First-principles data

Calculations on SrMgMn2O6 in Pmn21 with r2SCAN+U yield a density of 5.15 g/cm³.
With r2SCAN+rVV10, we obtain for antifluorite dipotassium hexabromoplatinate a density of 4.68 g/cm³, an energy above competing phases of -88 meV/atom and a cohesive energy of 3.02 eV/atom. In the lab, K2PtBr6 (Fm-3m) shows a density of 4.66 g/cm³.
With PBE, we obtain for monoclinic zinc metaphosphate in C2/c a density of 3.40 g/cm³, an energy above competing phases of 14 meV/atom and a cohesive energy of 4.97 eV/atom. In the lab, ZnP2O6 (amorphous) shows a density of 2.88 g/cm³ (melt-quenched glass).
Calculations on cubic SmCoBi in F-43m with r²SCAN yield a density of 9.67 g/cm³, an energy above competing phases of 398 meV/atom and a states at Fermi level of 0.91 per eV per atom.
Calculations on CeNi5As3 in Cmcm with r²SCAN yield a density of 8.32 g/cm³ and a states at Fermi level of 0.81 per eV per atom.
With r²SCAN, we obtain for tetragonal CaRe2Ge2 in I4/mmm a density of 10.19 g/cm³, an energy above competing phases of 221 meV/atom, a cohesive energy of 5.10 eV/atom and a states at Fermi level of 0.65 per eV per atom.
Calculations on monoclinic diyttrium tritelluride in C2/m with r2SCAN+rVV10 yield a density of 5.33 g/cm³, an energy above competing phases of 61 meV/atom and a cohesive energy of 4.86 eV/atom.
Calculations on Al3RhO6 in P-1 (no spin) with r2SCAN+rVV10 yield a density of 5.16 g/cm³ and a cohesive energy of 6.13 eV/atom.
Calculations on Ti2InN MAX phase with r²SCAN yield a density of 6.52 g/cm³, an energy above competing phases of -52 meV/atom, a cohesive energy of 5.35 eV/atom and a states at Fermi level of 0.56 per eV per atom. In experiments on it, the density is 6.54 g/cm³ (hexagonal, X-ray density).
Calculations on tetragonal KNaLi2O2 in P4/nmm with r²SCAN yield a density of 2.57 g/cm³ and a cohesive energy of 3.36 eV/atom.
With r2SCAN+rVV10, we obtain for Zr2TaTe2 in I4/mmm a density of 8.47 g/cm³, an energy above competing phases of 144 meV/atom, a cohesive energy of 5.78 eV/atom and a states at Fermi level of 0.43 per eV per atom.
With r²SCAN, we obtain for Sr4PS2Cl in I4/mmm a density of 3.51 g/cm³ and a cohesive energy of 4.42 eV/atom.
With r²SCAN, we obtain for TiRh4Al3 in I4/mmm a density of 8.24 g/cm³, an energy above competing phases of 13 meV/atom, a cohesive energy of 5.76 eV/atom and a states at Fermi level of 0.55 per eV per atom.
With r2SCAN+rVV10, we obtain for Fe4PSe3 in P4mm a density of 5.06 g/cm³, a cohesive energy of 4.18 eV/atom and a states at Fermi level of 0.456 per eV per atom.
Calculations on monoclinic Rb2CeO3 in C2/m with r2SCAN+rVV10 yield a density of 5.27 g/cm³, an energy above competing phases of -93 meV/atom and a cohesive energy of 5.04 eV/atom. As measured, Rb2CeO3 (high-temperature, α-NaFeO2 type, R-3m) has a density of 4.94 g/cm³ (powder).
Calculations on cubic MgFeNi6H2 in Fm-3m with r²SCAN yield a density of 7.68 g/cm³, a cohesive energy of 3.98 eV/atom and a states at Fermi level of 0.596 per eV per atom.
With r2SCAN+rVV10, we obtain for tetragonal Li2Ti2WOF14 in I4_1/a a density of 3.81 g/cm³, an energy above competing phases of 15 meV/atom and a cohesive energy of 5.17 eV/atom.
Calculations on rhombohedral MoCrB4 in R-3m with r²SCAN yield a density of 6.11 g/cm³, an energy above competing phases of 68 meV/atom, a cohesive energy of 5.98 eV/atom and a states at Fermi level of 0.33 per eV per atom.
Calculations on tetragonal Ni5Zn3Al2 in P4/mmm with r²SCAN yield a density of 7.76 g/cm³, an energy above competing phases of 3 meV/atom, a cohesive energy of 3.91 eV/atom and a states at Fermi level of 0.47 per eV per atom.
With r²SCAN, we obtain for orthorhombic ZrMoB2 in Pmc2_1 a density of 7.36 g/cm³, an energy above competing phases of 89 meV/atom, a cohesive energy of 6.63 eV/atom and a states at Fermi level of 0.16 per eV per atom.
Calculations on orthorhombic CrVO3 in Pnma with r2SCAN+U yield a density of 5.22 g/cm³.
Calculations on orthorhombic LiMn2FeO4 in Pmn2_1 with r2SCAN+U yield a density of 4.04 g/cm³ and an energy above competing phases of 4 meV/atom.
With r2SCAN+U, we obtain for rhombohedral Tl3VF6 in R-3m a density of 6.68 g/cm³ and an energy above competing phases of 3 meV/atom.
Calculations on cubic CaFe3Ti4O12 in Im-3 with r²SCAN yield a density of 4.74 g/cm³, an energy above competing phases of 64 meV/atom and a cohesive energy of 6.17 eV/atom.